Formula	Symmetry	System	Theory	Remark	E_vac − E_CBM [eV]	observed
PbZnO2	P4mm	freestanding sheet, 1-layer-thick film	rVV10	doubtful	2.95	-
orthorhombic BaF2	Pnma	(001) surface, 16.0 Å film	revPBE	-	0.93	-
MgTa2O6	P42/mnm	(001) surface, 13.8 Å film	DFT-PBEsol	-	4.82	-
NaCrSe2	R-3m	(11-20) surface, 7.6 Å film	DFT-PBE	-	4.08	-
MgGeN2	P3m1	(11-20) surface, d_slab = 6.4 Å	HSE06@PBE	-	3.71	-
BN	P-6m2	freestanding sheet, 4L	DFT (LDA)	doubtful	1.95	BN (cubic, F-43m): electron affinity = -0.3 eV
SrSnS3	Pnma	(010) surface, 5.8 Å film	HSE06@PBE	-	4.24	-
WSeTe	-	neutral Te vacancy (V_Te) in a sheet, calculated in a cell of 36 atoms	DFT-PBE	doubtful	3.75	-
SnHfO3	-	freestanding sheet	optB88-vdW	-	1.91	-
In4AlP5	I-4	(100) surface, d_slab = 13.9 Å	DFT-PBE	-	3.36	-
TiSnSe4	Imma	(110) surface, d_slab = 5.3 Å	DFT-r2SCAN	-	5.18	-
HfO2	P42/nmc	(100) surface, 5.4 Å film	PW91	-	2.40	HfO2 (phase not stated): electron affinity = 2.5 eV
ε-GaSe	-	freestanding sheet, 4L	r2SCAN+D3(BJ)	-	3.84	GaSe (phase not stated): electron affinity = 3.35 eV
Ge2SeTe	Pmc21	freestanding sheet, 2L	HSE06@PBE	doubtful: the cells may differ in a second way, such as a distortion that only some of them made, so their differences needn't come from the stated change	3.39	-
In2AlP3	Imm2	(010) surface, d_slab = 6.1 Å	DFT-PBEsol	-	4.68	-
GaAlPSb	P3m1	(11-20) surface, d_slab = 8.2 Å	DFT-PBE	-	3.97	-
InAl2GaAs3Sb	Cm	(010) surface, d_slab = 8.3 Å	DFT-PBEsol	-	4.11	-
SnPtS4	Imma	(110) surface, d_slab = 5.1 Å	DFT-PBEsol	-	5.32	-
wurtzite GaAs	P63mc	(11-20) surface, 12.0 Å film	HSE06@PBE	-	3.65	GaAs (F-43m): electron affinity = 4.07 eV (300 K)
Al2PAs	Cm	(010) surface, d_slab = 11.9 Å	DFT-PBE	-	4.37	-
zinc-blende BP	F-43m	(110) surface, 9.6 Å film	DFT-PBEsol	-	5.17	-
LaSO	Cmce	(110) surface, d_slab = 5.4 Å	revTPSS	-	1.62	-
Al4PAs2Sb	-	slab model of the (11-20) surface, ca. 8 Å thick, in the ordered crystal's own setting, outermost Sb sites occupied by Bi	DFT-PBE	-	4.08	-
SnSSe	P21/m	freestanding sheet, 1-layer-thick film	DFT-HSE06	-	5.02	-
BiSb3SeTe5	Cm	freestanding sheet, 1-layer-thick film	PBE+D3(BJ)	doubtful	4.21	-
Al2SeS	R3m	freestanding sheet, 4L	PBE+D3(BJ)	doubtful	4.07	-
In2CS	P3m1	(11-20) surface, d_slab = 7.6 Å	DFT-PBEsol	-	4.47	-
PtPdSe2S2	P21/c	(001) surface, d_slab = 5.6 Å	DFT (LDA)	-	4.54	-
4H-SiC	-	(10-10) surface, 10.7 Å layer with hydrogen surface passivation	PW91	-	2.46	-
ScInN2	-	slab model of the (11-20) surface, approximately 8 Å thick, {110} in cubic notation	DFT-HSE06	-	3.52	-
GaAlNAs	P3m1	(11-20) surface, d_slab = 9.0 Å	DFT-PBE	-	4.62	-
SrCaSbI	P4/mmm	(110) surface, d_slab = 9.9 Å	PBE+D4	-	3.06	-